Computed values

Q: What does r2SCAN+rVV10 give for a bilayer of MoSSe (Se-Mo-S from the bottom) on MoSSe (S-Mo-Se from the bottom) sliding from AbA BcB to AbA CaC stacking (under a vertical pressure of 8 GPa, sites lettered from the bottom, anions in capitals) (remark: this method missed its lab check)?
A: The width of a shear domain wall in the Frenkel–Kontorova model is 2.10 nm.

Q: What does rev-vdW-DF2 give for a bilayer of HfSSe (Se-Hf-S from the bottom) on HfSSe (S-Hf-Se from the bottom) sliding from AbC AcB to AbC BaC stacking (sites lettered from the bottom, anions in capitals) (remark: the same calculation in r2SCAN+rVV10 missed its lab check; sensitive to the choice of valence shells)?
A: The width of a shear domain wall in the Frenkel–Kontorova model is 4.37 nm.

Q: What does LDA give for α-In2Se3-structured In2S3 bilayer, back to back with the fourfold sides outermost, AbBcA BaCcB → AbBcA CbAaC sliding (at -4% biaxial strain, sites lettered from the bottom, anions in capitals) (remark: the same calculation in r2SCAN+rVV10 missed its lab check; a layer's own planes slip at some shifts, so it may keep its form only by symmetry)?
A: The width of a shear domain wall in the Frenkel–Kontorova model is 3.82 nm.

Q: What does optB86b-vdW give for an antiparallel CdI2-type ZnI2 bilayer along the AbC AcB → AbC BaC sliding path (sites lettered from the bottom, anions in capitals) (remark: the same calculation in r2SCAN+rVV10 missed its lab check; sensitive to the choice of valence shells)?
A: The width of a shear domain wall in the Frenkel–Kontorova model is 2.87 nm.

Task: estimate the optB86b-vdW result for a bilayer of H-MoSeTe (Se-Mo-Te from the bottom) on H-MoSeTe (Te-Mo-Se from the bottom) sliding from AbA BcB to AbA CaC stacking (sites lettered from the bottom, anions in capitals) (remark: the same calculation in r2SCAN+rVV10 missed its lab check; sensitive to the choice of valence shells).
Answer: width of a shear domain wall in the Frenkel–Kontorova model 3.48 nm